DFT results

wurtzite Al0.67Sc0.33N(0001) thin-film capacitor with its top and bottom Pt(111) electrodes shorted together, 8 cation planes thick, ordered alloy with zigzag chains of the rarer cation, fcc Pt strained to fit the film, abrupt single-domain model, polarized from bottom to top, with one added H atom in the layer of cation plane 2 from the bottom, one per 55 Å², neutral cell, planes counted from the interface that the polarization points away from
functional: r²SCAN+rVV10
remark: not checked against measurements
layer-projected DOS at the Fermi energy, cation layer 1: 0.020 per eV per cation
layer-projected DOS at the Fermi energy, cation layer 2: 0.0034 per eV per cation
layer-projected DOS at the Fermi energy, cation layer 3: 0.00032 per eV per cation
layer-projected DOS at the Fermi energy, cation layer 4: 8.9e-05 per eV per cation
layer-projected DOS at the Fermi energy, cation layer 5: 0.00029 per eV per cation
layer-projected DOS at the Fermi energy, cation layer 6: 0.00066 per eV per cation

ferroelectric Pca2_1 Hf0.5Zr0.5O2(001) film sandwiched between Mo(110) electrodes under short-circuit conditions, 8 cation planes thick, ordered alloy, bcc Mo strained to fit the film, abrupt single-domain model, polarization counted from cubic fluorite, with Al in place of the metal of the electrode's first plane at its top interface, polarized toward the top interface, planes counted from the interface that the polarization points away from
functional: r²SCAN+rVV10
remark: not checked against measurements
layer-projected DOS at the Fermi energy, cation layer 1: 0.11 per eV per cation
layer-projected DOS at the Fermi energy, cation layer 2: 0.0079 per eV per cation
layer-projected DOS at the Fermi energy, cation layer 3: 0.00049 per eV per cation
layer-projected DOS at the Fermi energy, cation layer 4: 6.5e-05 per eV per cation
layer-projected DOS at the Fermi energy, cation layer 5: 0.00019 per eV per cation
layer-projected DOS at the Fermi energy, cation layer 6: 0.0020 per eV per cation